Calculated properties

| compound | symmetry | theory | volume [Å³/atom] |
|---|---|---|---|
| tetragonal CdSn4S2Te3 | I4mm | r²SCAN | 29 |